Calculated properties

- CeNi5Si2 (cerium nickel silicide) (space group Immm): DFT (r2SCAN) Si 3p orbital occupancy per atom 3.0, normalized first moment of the occupied Si 3p projected density of states about E_F -4.16 eV
- Bi17W3O33 (bismuth tungsten oxide) (space group P1): r2SCAN+U O 2p orbital occupancy per atom 5.0, centre of gravity of the occupied O 2p states with respect to the top of the valence band -4.11 eV